Calculated properties

According to optB88-vdW, a neutral silicon interstitial in PdSi2P3 [Imm2, No. 44] (30-site supercell) (remark: doubtful: the average over energy may be far from the value at the Fermi level itself, and can even change the other way) has a density of states within about 0.4 eV of the Fermi level of 0.162 states/eV per atom.